Relaxed structures from a DFT study of interstitial Li at the threading mixed (a+c) dislocation in AlN (P63mc)

They can include metastable forms and reference structures, such as a clean host or a free molecule. Learned potentials proposed many of the starting structures, and made any amorphous part.

The defect in the dipole's cell (Al336LiN336, charge -2, net moment 1 μB), relaxed in r2SCAN:
673
Lattice="18.421 -18.8895 1.8583 18.7425 18.8895 -2.6399 0 0 9.9566" pbc="T T T"
N 21.317 8.983 -1.516
N 22.903 11.657 -1.527
Al 27.483 7.243 -1.402
N 16.734 11.732 -1.442
N 19.846 11.697 -1.397
Al 25.937 9.857 -1.26
Al 13.505 9.943 -1.176
N 18.535 14.418 -1.176
N 21.591 14.376 -1.243
N 15.455 14.469 -1.181
Al 26.07 4.569 -1.052
Al 24.436 7.206 -1.078
Al 15.111 7.209 -1.005
Al 22.877 9.872 -0.987
Al 24.465 12.522 -1.001
Al 18.26 7.218 -0.881
Al 21.369 7.203 -0.907
Al 16.661 9.923 -0.927
Al 19.79 9.898 -0.874
Al 15.181 12.657 -0.871
N 20.423 17.102 -0.922
N 17.355 17.156 -0.873
Al 27.907 1.998 -0.765
Al 16.833 4.521 -0.803
Al 19.958 4.522 -0.775
Al 23.038 4.518 -0.849
Al 18.313 12.606 -0.751
Al 21.414 12.572 -0.793
Al 24.846 1.843 -0.69
Al 34.509 1.045 -0.571
Al 18.678 1.825 -0.589
Al 21.767 1.82 -0.619
Al 26.693 -0.835 -0.463
Al 31.301 1.375 -0.543
Al 17.016 15.338 -0.488
Al 20.103 15.29 -0.522
N 31.942 4.805 -0.304
Al 18.924 18.015 -0.214
Al 9.444 0.454 -0.062
Al 33.394 3.735 -0.07
N 7.09 4.402 -0.012
Al 28.733 -3.451 0.133
Al 6.559 0.779 0.072
Al 3.505 0.87 0.092
Al 13.178 -3.677 0.239
N 28.94 4.728 0.298
N 8.821 7.067 0.283
Al 5.425 3.533 0.4
N 10.38 9.845 0.397
N 30.573 -4.268 0.517
Al 30.54 3.878 0.506
N 10.373 4.257 0.476
N 27.427 7.279 0.479
Al 30.416 -6.174 0.601
N 8.725 -4.666 0.646
Al 8.618 3.428 0.605
N 11.961 7.096 0.638
N 25.891 9.894 0.625
Al 11.765 -6.37 0.714
Al 7.181 6.193 0.693
N 13.53 9.9 0.742
N 7.175 -7.274 0.803
N 26.047 4.567 0.827
N 24.41 7.217 0.808
Al 29.014 6.432 0.893
N 15.13 7.183 0.909
N 22.851 9.892 0.905
N 24.413 12.567 0.887
Al 10.252 -9.018 0.98
Al 10.276 -3.873 1.009
N 13.676 4.407 0.958
N 23.043 4.51 1.043
Al 10.357 6.114 1.031
N 18.27 7.212 1.023
N 21.365 7.204 0.989
N 16.668 9.925 0.984
N 19.782 9.907 1.026
N 15.158 12.654 1.035
N 32.719 -1.566 1.053
N 27.996 1.976 1.121
N 16.853 4.497 1.105
N 19.972 4.51 1.126
Al 27.466 9.022 1.051
N 21.379 12.6 1.103
Al 8.745 -6.415 1.214
N 5.838 -4.577 1.188
Al 32.299 -3.405 1.157
N 29.63 -0.879 1.245
N 24.876 1.826 1.204
Al 11.93 8.958 1.167
N 18.293 12.622 1.153
N 34.552 1.037 1.326
N 12.499 1.613 1.329
N 15.602 1.767 1.309
N 18.696 1.806 1.313
N 21.785 1.806 1.281
Al 25.983 6.349 1.305
Al 13.537 11.736 1.345
N 26.652 -0.839 1.431
N 31.489 1.216 1.38
Al 27.643 3.772 1.366
Al 13.555 6.258 1.409
Al 24.408 8.986 1.38
N 20.041 15.327 1.376
N 16.936 15.365 1.406
N 7.805 -1.97 1.514
N 20.506 -0.902 1.509
N 23.582 -0.897 1.476
Al 12.155 3.443 1.537
Al 22.929 6.306 1.544
Al 15.079 9.016 1.46
N 4.747 -1.835 1.634
N 11.322 -1.327 1.639
N 14.348 -0.988 1.634
N 17.428 -0.911 1.559
Al 24.622 3.631 1.627
Al 16.714 6.318 1.597
Al 19.839 6.316 1.636
Al 18.22 9.02 1.597
Al 21.332 8.992 1.567
Al 16.689 11.738 1.641
Al 22.912 11.654 1.563
N 22.321 -14.392 1.723
N 19.211 -14.33 1.747
Al 7.393 -3.749 1.747
N 19.219 -3.607 1.736
N 22.296 -3.615 1.692
N 25.385 -3.602 1.701
Al 34.29 -0.793 1.71
Al 15.319 3.588 1.712
Al 21.551 3.613 1.742
Al 19.829 11.693 1.682
N 18.873 18.059 1.684
Al 31.29 -0.592 1.835
N 9.416 0.485 1.8
Al 26.521 0.997 1.825
Al 18.45 3.619 1.769
N 33.373 3.755 1.799
Al 21.555 14.36 1.84
Al 15.234 14.489 1.796
N 16.159 -14.254 1.905
N 24.065 -11.752 1.922
N 20.923 -11.688 1.874
N 22.53 -9.029 1.916
N 20.917 -6.317 1.855
N 24.033 -6.334 1.872
N 16.163 -3.625 1.859
Al 23.38 0.919 1.908
Al 18.457 14.402 1.89
Al 18.851 -17.964 1.993
N 17.83 -11.637 1.979
N 25.667 -9.062 2.021
N 19.418 -8.99 1.953
N 17.832 -6.299 1.953
N 27.171 -6.335 2.003
Al 4.411 -3.643 2.012
N 28.474 -3.533 2.014
N 6.568 0.818 1.962
Al 14.125 0.841 2.008
N 3.526 0.898 1.991
Al 17.194 0.905 1.982
Al 20.28 0.911 1.957
Al 29.777 1.811 1.998
N 16.342 -8.962 2.13
N 13.15 -3.75 2.104
Al 22.085 -1.797 2.148
Al 25.178 -1.766 2.123
Al 28.256 -1.655 2.125
Al 33.062 1.95 2.064
Al 20.373 17.08 2.149
Al 20.727 -15.296 2.236
N 14.777 -11.564 2.244
N 14.774 -6.33 2.185
Al 19.006 -1.796 2.192
Al 11.175 0.526 2.183
Al 17.287 17.132 2.195
Al 17.661 -15.242 2.326
Al 23.872 -4.503 2.344
Al 15.941 -1.817 2.278
Al 9.492 -1.488 2.346
Al 6.354 -1.017 2.3
N 5.448 3.567 2.308
Al 22.46 -12.624 2.427
Al 17.726 -4.5 2.444
Al 20.784 -4.506 2.352
Al 26.948 -4.49 2.418
Al 12.899 -1.962 2.399
Al 3.258 -0.922 2.372
N 30.362 3.674 2.365
Al 19.363 -12.58 2.461
Al 20.968 -9.907 2.505
Al 24.083 -9.947 2.537
N 13.265 -8.953 2.451
Al 19.39 -7.2 2.514
Al 22.482 -7.22 2.468
Al 25.608 -7.231 2.549
N 30.381 -6.329 2.476
N 8.634 3.434 2.497
Al 16.303 -12.527 2.646
Al 17.889 -9.877 2.619
N 11.712 -6.331 2.593
N 7.203 6.205 2.603
N 11.718 -11.559 2.666
Al 27.223 -9.982 2.714
Al 16.339 -7.194 2.691
Al 14.714 -4.545 2.654
Al 8.194 1.593 2.661
Al 5.114 1.74 2.677
Al 2.034 1.801 2.693
Al 28.743 -7.207 2.796
Al 30.299 -4.376 2.785
N 10.147 -3.65 2.779
Al 31.915 4.559 2.76
N 28.961 6.351 2.777
N 8.808 8.877 2.775
Al 14.839 -9.834 2.883
N 10.197 -8.977 2.862
N 27.424 8.982 2.933
Al 13.299 -12.423 3.05
Al 13.293 -7.197 3.015
N 10.41 6.11 2.955
N 8.687 -6.352 3.094
Al 11.704 -4.547 3.111
N 32.139 -3.471 3.075
Al 7.089 4.365 3.052
N 11.958 8.941 3.09
N 27.529 3.677 3.246
N 25.927 6.315 3.191
N 13.537 11.76 3.246
Al 11.782 -9.833 3.268
N 13.584 6.24 3.32
Al 8.785 7.06 3.35
N 24.371 8.969 3.269
N 12.139 3.448 3.43
N 22.887 6.286 3.439
N 15.095 9.018 3.373
Al 10.261 -7.239 3.46
N 24.548 3.598 3.519
Al 29.112 4.594 3.46
N 16.71 6.304 3.502
N 19.813 6.301 3.537
N 18.217 9.023 3.5
N 21.313 8.987 3.463
Al 10.325 9.837 3.492
N 22.899 11.658 3.452
N 7.29 -3.66 3.613
N 34.226 -0.772 3.599
N 15.298 3.565 3.619
N 21.497 3.585 3.641
Al 10.411 4.29 3.561
Al 27.491 7.226 3.57
N 19.836 11.704 3.582
N 16.699 11.771 3.551
N 31.28 -0.597 3.722
N 26.406 0.959 3.73
N 18.414 3.594 3.673
Al 11.943 7.12 3.699
Al 25.939 9.852 3.718
N 21.582 14.379 3.732
N 15.345 14.591 3.747
Al 8.841 -4.621 3.766
N 23.309 0.885 3.81
N 29.548 1.328 3.796
Al 13.492 9.943 3.815
N 18.513 14.432 3.789
N 18.878 -17.942 3.894
Al 7.219 -7.253 3.904
N 4.339 -3.595 3.903
N 14.097 0.804 3.904
N 17.154 0.87 3.882
N 20.227 0.879 3.858
N 33.029 2.029 3.946
Al 26.073 4.576 3.924
Al 24.437 7.207 3.9
N 25.108 -1.802 4.031
N 28.169 -1.641 4.002
Al 13.652 4.457 4.02
Al 15.109 7.211 3.976
Al 16.646 9.944 4.05
Al 22.876 9.873 3.991
Al 24.465 12.521 3.977
N 20.744 -15.269 4.139
N 18.955 -1.831 4.092
N 22.026 -1.83 4.05
Al 32.613 -1.73 4.105
N 11.155 0.555 4.058
Al 23.037 4.522 4.128
Al 18.256 7.225 4.097
Al 21.367 7.206 4.071
Al 19.785 9.903 4.104
Al 15.132 12.741 4.098
N 20.415 17.109 4.051
N 17.342 17.192 4.1
N 17.665 -15.22 4.221
N 23.804 -4.535 4.249
N 15.894 -1.858 4.174
N 9.432 -1.378 4.248
N 6.295 -0.96 4.203
Al 27.886 2.008 4.178
Al 16.832 4.523 4.176
Al 19.956 4.525 4.203
Al 18.304 12.619 4.229
Al 21.41 12.575 4.184
N 22.469 -12.604 4.329
Al 5.842 -4.595 4.287
N 17.672 -4.534 4.337
N 20.731 -4.534 4.251
N 26.822 -4.528 4.293
N 12.877 -2.02 4.278
N 3.203 -0.874 4.271
Al 31.416 1.189 4.326
Al 24.839 1.853 4.273
N 19.358 -12.562 4.357
N 20.955 -9.903 4.404
N 24.083 -9.948 4.443
N 19.354 -7.214 4.409
N 22.455 -7.235 4.37
Al 29.558 -0.524 4.416
Al 34.482 0.973 4.397
Al 12.5 1.684 4.4
Al 15.586 1.8 4.384
Al 18.675 1.826 4.389
Al 21.761 1.823 4.357
N 16.283 -12.517 4.534
N 17.861 -9.875 4.511
N 25.585 -7.253 4.459
N 14.646 -4.584 4.538
Al 26.598 -0.781 4.531
Al 20.099 15.295 4.451
Al 17.011 15.365 4.466
Al 17.385 -17.035 4.622
N 16.287 -7.216 4.58
N 29.82 -4.581 4.618
Al 7.746 -2.041 4.615
Al 17.411 -0.887 4.638
Al 20.483 -0.883 4.589
Al 23.554 -0.875 4.555
N 8.145 1.659 4.552
N 1.991 1.846 4.592
N 5.074 1.789 4.576
N 31.817 4.626 4.643
N 28.685 -7.293 4.692
Al 28.304 -3.466 4.664
Al 4.704 -1.864 4.712
Al 11.289 -1.209 4.735
Al 14.333 -0.946 4.712
Al 19.234 -14.373 4.831
Al 22.335 -14.423 4.798
N 14.788 -9.864 4.771
Al 19.201 -3.592 4.819
Al 22.261 -3.598 4.776
Al 25.315 -3.572 4.807
Al 18.928 18.024 4.77
N 13.232 -12.512 4.925
N 13.232 -7.233 4.898
Al 20.906 -6.307 4.933
Al 24.005 -6.316 4.94
Al 16.159 -3.603 4.946
Al 9.442 0.455 4.917
Al 33.384 3.689 4.885
Al 16.188 -14.321 4.993
Al 24.057 -11.762 4.993
Al 20.93 -11.705 4.953
Al 19.423 -8.995 5.035
Al 22.522 -9.027 4.991
Al 17.833 -6.296 5.039
N 11.617 -4.631 4.978
N 7.091 4.407 4.968
Al 17.851 -11.666 5.064
N 11.734 -9.874 5.15
Al 25.646 -9.052 5.089
Al 27.116 -6.271 5.074
Al 6.555 0.78 5.051
Al 3.496 0.87 5.071
Al 16.357 -8.982 5.222
Al 13.174 -3.679 5.218
Al 14.806 -11.644 5.35
N 10.203 -7.277 5.339
Al 14.791 -6.32 5.282
Al 30.23 -6.335 5.262
N 29.025 4.579 5.327
N 8.825 7.085 5.269
Al 5.423 3.536 5.379
N 27.446 7.233 5.445
N 10.383 9.901 5.407
Al 13.303 -8.987 5.547
N 10.374 4.264 5.456
N 8.723 -4.667 5.625
Al 8.618 3.433 5.585
N 11.962 7.114 5.617
N 25.903 9.876 5.602
Al 11.764 -6.373 5.695
Al 7.185 6.202 5.675
N 13.512 9.97 5.73
Al 11.782 -11.63 5.77
N 7.175 -7.276 5.784
Al 30.584 3.7 5.78
N 26.056 4.554 5.805
N 24.418 7.208 5.788
N 13.675 4.414 5.936
Al 29.029 6.354 5.857
N 15.122 7.202 5.887
N 22.856 9.887 5.883
N 24.422 12.558 5.864
Al 10.255 -9.023 5.963
Al 10.275 -3.875 5.99
N 32.723 -1.478 6.017
N 23.041 4.51 6.02
Al 10.36 6.125 6.01
N 18.267 7.215 6
N 21.366 7.203 5.967
Al 27.477 8.988 6.022
N 16.664 9.937 5.955
N 19.784 9.905 6.003
N 15.169 12.735 6.011
N 27.908 1.928 6.061
N 16.85 4.502 6.083
N 19.97 4.511 6.103
Al 11.931 8.987 6.147
N 18.307 12.627 6.132
N 21.388 12.596 6.081
Al 8.745 -6.417 6.194
N 5.834 -4.576 6.167
N 31.339 1.53 6.193
N 24.85 1.829 6.177
N 29.574 -0.563 6.289
N 34.489 1.098 6.301
N 12.499 1.615 6.307
N 15.601 1.768 6.287
N 18.692 1.807 6.291
N 21.776 1.807 6.258
Al 25.991 6.336 6.287
Al 13.489 11.853 6.289
N 20.097 15.331 6.349
Al 30.073 -4.129 6.424
N 26.614 -0.809 6.422
Al 27.629 3.716 6.353
Al 13.553 6.267 6.388
Al 15.069 9.044 6.435
Al 24.413 8.979 6.358
N 17.099 15.394 6.367
N 17.333 -16.994 6.518
N 7.803 -1.969 6.493
N 17.425 -0.912 6.538
N 20.501 -0.902 6.49
N 23.571 -0.895 6.455
Al 12.156 3.446 6.515
Al 22.931 6.305 6.522
Al 21.334 8.99 6.545
Al 22.919 11.648 6.54
N 28.354 -3.408 6.57
Al 32.427 -3.235 6.61
N 4.743 -1.833 6.611
N 11.32 -1.328 6.617
N 14.346 -0.989 6.613
Al 24.617 3.632 6.607
Al 16.71 6.325 6.574
Al 19.837 6.317 6.614
Al 18.217 9.023 6.572
Al 16.689 11.744 6.604
N 22.317 -14.392 6.702
N 19.199 -14.339 6.726
Al 7.392 -3.749 6.725
N 19.216 -3.61 6.717
N 22.292 -3.616 6.678
N 25.38 -3.589 6.714
Al 34.313 -0.73 6.701
Al 15.318 3.591 6.691
Al 18.447 3.621 6.747
Al 21.548 3.614 6.721
Al 19.837 11.686 6.66
N 18.921 18.073 6.666
N 20.914 -6.319 6.834
N 24.029 -6.329 6.848
N 16.16 -3.629 6.838
Al 31.329 -0.516 6.797
N 9.415 0.487 6.779
Al 26.451 1.002 6.843
N 33.362 3.822 6.764
Al 21.588 14.355 6.819
N 16.138 -14.274 6.879
N 20.919 -11.691 6.853
N 24.067 -11.746 6.902
N 19.414 -8.995 6.931
N 22.53 -9.028 6.895
N 17.827 -6.307 6.933
N 6.566 0.819 6.94
Al 20.274 0.911 6.937
Al 23.363 0.921 6.89
Al 29.503 1.27 6.87
Al 18.546 14.4 6.877
Al 15.512 14.527 6.893
Al 18.837 -17.976 6.973
N 17.821 -11.647 6.956
N 25.674 -9.042 7.001
N 27.168 -6.259 6.989
Al 4.409 -3.642 6.988
Al 28.245 -1.633 7.045
Al 14.124 0.841 6.987
N 3.519 0.901 6.969
Al 17.191 0.905 6.961
N 16.33 -8.981 7.11
N 13.149 -3.754 7.084
Al 22.082 -1.798 7.133
Al 25.167 -1.76 7.12
Al 32.995 2.041 7.08
Al 20.404 17.08 7.132
Al 20.721 -15.298 7.214
N 14.751 -11.619 7.23
N 14.77 -6.338 7.165
N 30.321 -6.096 7.226
Al 19.004 -1.798 7.173
Al 11.175 0.527 7.161
Al 17.347 17.153 7.179
Al 17.646 -15.26 7.299
Al 20.784 -4.508 7.334
Al 23.881 -4.504 7.333
Al 15.939 -1.819 7.257
Al 9.49 -1.485 7.323
Al 6.353 -1.016 7.278
Al 3.257 -0.92 7.349
N 5.449 3.571 7.286
Al 19.358 -12.584 7.438
Al 22.46 -12.622 7.406
N 13.259 -8.973 7.429
Al 22.485 -7.218 7.446
Al 17.724 -4.505 7.423
Al 27.042 -4.401 7.417
Al 12.897 -1.965 7.378
Al 20.967 -9.908 7.483
Al 24.089 -9.936 7.514
Al 19.389 -7.203 7.492
Al 25.624 -7.2 7.522
N 8.635 3.438 7.476
Al 16.301 -12.546 7.629
N 11.716 -11.604 7.641
Al 17.886 -9.885 7.597
N 11.713 -6.34 7.572
Al 14.712 -4.55 7.633
Al 8.194 1.596 7.639
N 30.421 3.794 7.561
N 7.212 6.218 7.583
Al 27.23 -9.952 7.705
Al 16.334 -7.206 7.669
Al 5.112 1.743 7.654
Al 2.028 1.806 7.671
N 28.941 6.396 7.731
N 10.204 -8.998 7.842
Al 28.793 -7.084 7.751
N 10.151 -3.657 7.759
Al 31.962 4.678 7.808
Al 14.827 -9.867 7.859
N 10.415 6.12 7.931
N 27.419 8.99 7.906
Al 13.27 -12.531 7.998
Al 13.292 -7.213 7.993
Al 7.091 4.372 8.03
N 8.693 -6.362 8.071
Al 11.706 -4.555 8.089
N 11.978 8.951 8.061
Al 11.785 -9.869 8.249
N 27.512 3.652 8.218
N 25.929 6.312 8.175
N 24.373 8.968 8.247
N 13.577 11.781 8.23
N 13.585 6.242 8.298
Al 8.798 7.081 8.325
N 15.106 9.015 8.343
Al 10.264 -7.255 8.437
N 32.668 -3.163 8.423
N 12.139 3.451 8.407
Al 29.044 4.655 8.409
N 22.888 6.282 8.417
Al 10.379 9.907 8.446
N 24.546 3.59 8.499
Al 10.411 4.295 8.537
N 16.712 6.302 8.479
N 19.816 6.297 8.514
N 18.227 9.011 8.476
N 7.299 -3.664 8.589
N 34.357 -0.651 8.583
N 31.39 -0.438 8.644
N 15.298 3.566 8.597
N 21.499 3.583 8.62
Al 8.847 -4.629 8.742
Li 31.135 -4.177 8.674
N 26.414 0.944 8.745
N 29.451 1.192 8.718
N 18.415 3.593 8.651
Al 11.945 7.127 8.677
N 20.232 0.877 8.838
N 23.316 0.88 8.792
N 18.859 -17.932 8.874
Al 7.227 -7.266 8.879
N 4.361 -3.597 8.878
N 28.27 -1.763 8.941
N 14.099 0.805 8.882
N 17.157 0.87 8.86
N 22.051 -1.831 9.032
N 25.155 -1.805 9.019
N 11.157 0.555 9.035
N 33.018 2.092 8.962
Al 13.652 4.459 8.997
N 20.743 -15.265 9.116
N 18.966 -1.83 9.071
Al 32.772 -1.492 9.14
N 17.661 -15.206 9.192
N 20.763 -4.53 9.231
N 23.893 -4.53 9.234
N 15.9 -1.857 9.153
N 9.437 -1.38 9.225
N 6.305 -0.962 9.18
N 3.223 -0.873 9.248
N 19.363 -12.557 9.334
N 22.474 -12.598 9.307
N 22.478 -7.225 9.35
Al 5.856 -4.602 9.264
N 17.685 -4.529 9.315
N 12.88 -2.019 9.256
N 20.963 -9.897 9.382
N 24.098 -9.933 9.421
N 19.366 -7.208 9.387
N 25.642 -7.218 9.435
N 27.147 -4.449 9.357
Al 29.634 -0.59 9.393
Al 12.502 1.685 9.377
Al 15.588 1.8 9.362
N 16.294 -12.499 9.514
N 17.869 -9.867 9.489
N 14.652 -4.581 9.515
Al 23.588 -0.881 9.536
N 8.148 1.658 9.529
Al 17.364 -17.015 9.6
N 27.26 -9.967 9.617
N 16.295 -7.207 9.556
Al 7.753 -2.046 9.593
Al 17.418 -0.887 9.615
Al 20.499 -0.886 9.567
N 5.08 1.789 9.553
N 2.003 1.851 9.569
N 14.798 -9.84 9.741
N 28.865 -7.132 9.69
Al 22.31 -3.599 9.749
Al 4.718 -1.867 9.69
Al 11.293 -1.208 9.713
Al 14.337 -0.945 9.689
Al 19.234 -14.367 9.808
Al 22.336 -14.419 9.776
Al 19.219 -3.591 9.795
Al 25.454 -3.572 9.765
N 13.247 -12.451 9.871
Al 20.935 -11.7 9.931
N 13.236 -7.226 9.875
Al 20.92 -6.304 9.911
Al 24.038 -6.311 9.923
Al 16.167 -3.601 9.923
Al 16.195 -14.3 9.975
Al 24.062 -11.753 9.971
Al 17.86 -11.656 10.044
Al 19.431 -8.989 10.013
Al 22.531 -9.021 9.969
Al 17.841 -6.29 10.016
N 11.621 -4.629 9.956
N 11.736 -9.861 10.128
Al 25.663 -9.033 10.069
Al 27.203 -6.258 10.055
Al 16.365 -8.97 10.197
Al 14.816 -11.61 10.315
N 10.204 -7.273 10.316
Al 14.796 -6.316 10.257
Al 13.307 -8.979 10.523
Al 11.778 -11.616 10.74
N 17.359 -16.957 11.495
